When an O atom (bonded to 2 In and 2 Ga; 2.52 Å from the defect) at interstitial H (charge +1; as a hydroxyl; nearest metals Ga at 2.4 Å, In at 2.6 Å, In at 2.8 Å, Zn at 2.9 Å and Ga at 3.1 Å) in amorphous phase of InGaZnO4 (270 K/ps quench) is calculated with HSE06 on r2SCAN geometries (remark: such values missed their lab check; a learned potential made the glass), the quadrupole coupling C_Q of ¹⁷O is -2.77 MHz.